Computed values

Ge₃S₂Se₃Sn₂ (space group R3m, rhombohedral)
functional: AM05
remark: doubtful: the gap is so narrow that the bands may be crossed or inverted
theoretical smallest direct gap: 0.361 eV

C₅H₁₀N₂Te₂ (space group C2/c, monoclinic)
functional: r2SCAN+D3(BJ)
volume: 10.8 Å³/atom

AlCu₂Ga₂NiTi₃ (space group Amm2, orthorhombic)
functional: r²SCAN
formation energy: -0.43 eV/atom

BiHgP (space group R3m, rhombohedral)
functional: HSE06
remark: doubtful: it relaxed to a cell whose proportions differ from the given one's by over 8%; without LO-TO splitting
highest zone-center phonon: 315 cm-1

SrMoO3 (space group Imma), -1.6% biaxial strain in the (001) plane
functional: HSE06
volume: 12.1 Å³/atom

Mn₄MoTi (space group F4̄3m, cubic), biaxial ε_∥ = -0.8%, (001) plane
functional: r²SCAN
energy relative to the unstrained cell: 1.202 meV/atom
mean in-plane stress, positive in tension: -1.754 GPa

C12H11Cl3CoN6 (space group P-1)
functional: LDA
largest spin moment on one atom: 2.300 μB

HgMg₂Se₃ (space group C2/m, monoclinic)
functional: PET-MAD-S 1.6 (machine-learned potential)
shear modulus (Hill average): 27.98 GPa
Young's modulus (Hill average): 72.86 GPa
Poisson's ratio (Hill average): 0.302
longitudinal speed of sound in a polycrystal: 4.006 km/s
transverse speed of sound in a polycrystal: 2.133 km/s
elastic Debye temperature: 253.7 K

Co5Pt4Ni (space group Pmmm)
functional: GGA-PBEsol
Young's modulus (Hill average): 316.1 GPa
Poisson's ratio (Hill average): 0.288
longitudinal speed of sound in a polycrystal: 5.226 km/s
transverse speed of sound in a polycrystal: 2.852 km/s
elastic Debye temperature: 408.3 K

Al₂Li₂SeTe₃ (space group C2, monoclinic)
functional: r²SCAN
remark: doubtful
hole mass (harmonic mean over directions): 0.523 m_e

PdSiZr (space group Pnma, orthorhombic), biaxial ε_∥ = +3%, (001) plane
functional: r²SCAN
volume: 17.1 Å³/atom

Ag₂AlGaO₄ (space group P2/m, monoclinic)
functional: GGA-PBEsol
volume: 11.4 Å³/atom